DFT results

According to hybrid DFT (HSE06), a Ga substitutional on Au in Zr$_2$AuAl$_2$ (space group C2/m) (1 of 6 replaced) has a substitution energy of 0.09 eV. At the PBEsol+DMFT level, CoSBr (space group C2/m) shows a largest lasting moment of a d shell in the paramagnet of 0.043 μB and a largest instantaneous moment of a d shell of 1.317 μB. According to HISS, a Ca substitutional on La in La$_2$Sn$_2$O$_7$ pyrochlore (1 of 8 replaced) has a computed widest gap near the Fermi level of 5.103 eV, a computed gap between filled and empty levels of 0.000 eV and a largest spin moment on one atom of 0.126 μB. Measurements on undoped La2Sn2O7 (pyrochlore, Fd-3m) find a band gap of 4.3 eV. At the DFT (r2SCAN) level, Nb substituting for Al in C11b Cr2Al (space group I4/mmm) (1 in 9) shows a lattice constant a of 2.930 Å, a lattice constant c of 8.745 Å, a mean distance from the doped site to its 14 nearest neighbours of 2.738 Å and a change in volume per atom of 1.341 %. At the HISS level, a Cu substitutional on Co (next to 4 B, 2 Co and 9 Fe) in Fe$_3$Co$_4$NiB$_4$ (space group Amm2) (1 of 12 replaced) shows a density of states within about 0.4 eV of the Fermi level of 0.203 states/eV per atom, a spin polarisation near the Fermi level of 6.07 %, a net spin moment of the cell of 44.22 μB and a largest spin moment on one atom of 3.089 μB. At the vdW-DF2 level, PdPbF$_6$ (space group R$\bar{3}$) shows a computed widest gap near the Fermi level of 1.699 eV and a computed gap between filled and empty levels of 1.699 eV. At the hybrid DFT (HSE06) level, FeBi$_2$SnO$_6$ (010) (space group P2$_1$/c) (6.0 Å thick film) shows an ionization energy of 5.43 eV. According to DFT (r2SCAN), HfTi$_2$V$_2$N$_5$ (110) (space group I4/mmm) (8.5 Å thick film) has a surface energy of 1.30 J/m2. At the r2SCAN+SOC level, a Cd substitutional on Mg in MgRh$_6$SiAs$_3$ (space group P$\bar{6}$m2) (25% Cd-doped) shows a density of states within about 0.4 eV of the Fermi level of 0.437 states/eV per atom. At the hybrid DFT (HSE06) level, KBaHgSb (110) (space group F$\bar{4}$3m) (8.7 Å thick film) shows a computed smallest direct gap of 0.773 eV. According to DFT (r2SCAN), Au$_3$Sb$_2$ (010) (space group Ibam) (11.3 Å thick film) has a work function of 4.83 eV. At the HSE12s level, HfPdSi (010) (space group P2$_1$/m) (3.9 Å thick film) (remark: doubtful: it includes the strain energy of another functional's geometry) shows a surface energy of 2.15 J/m2.